Calculated properties

HISS gives As replacing Ga near the interface between an Al2O3 overlayer and cation-terminated In0.5Ga0.5As(001) (9.3 Å into the In0.5Ga0.5As from interface 2, the lower cation-terminated (001) face of In0.5Ga0.5As against Al2O3) (remark: one site in one model; shallow levels aren't counted) a thermodynamically stable charge state for EF at the In0.5Ga0.5As valence band maximum of 2 e and a stable charge q at the In0.5Ga0.5As conduction-band edge Fermi level position of 0.00 e.